Calculated properties

compound, case, functional, remark, result
unsupported (010) nanosheet comprising 6 cationic layers of m-HfO2 (P21/c), "at +3% biaxial strain, bare", r2SCAN+rVV10, not checked against measurements, "surface energy (mean of both faces, relative to the equally strained crystal) 1.97 J/m2; energy relative to the bulk monoclinic (P21/c) phase without strain 624.2 meV per cation; energy of the equally strained crystal that it was cut from relative to the bulk monoclinic (P21/c) phase without strain 50.8 meV per cation; magnitude of the difference between its faces' vacuum levels 0.00 eV"
a free-standing (100) film of 7 cation layers cut from monoclinic (P21/c) ZrO2, bare, HSE06 on r2SCAN+rVV10 geometries, not checked against measurements, surface energy (mean of both faces) 1.85 J/m2; energy relative to the bulk monoclinic (P21/c) phase 456.8 meV per cation; magnitude of the difference between its faces' vacuum levels 0.31 eV
"substrate-free Hf0.5Zr0.5O2 film 6 cation layers thick, cut parallel to the (100) plane of the non-polar Pbcn crystal", "indexed on a 4.9 × 5.7 × 5.2 Å cell, Hf and Zr in alternate planes, at +1.5% biaxial strain, bare", r2SCAN+rVV10, not checked against measurements, "surface energy (mean of both faces, relative to the equally strained crystal) 2.12 J/m2; energy relative to the bulk monoclinic (P21/c) phase without strain 813.8 meV per cation; energy of the equally strained crystal that it was cut from relative to the bulk monoclinic (P21/c) phase without strain 139.4 meV per cation; magnitude of the difference between its faces' vacuum levels 0.00 eV"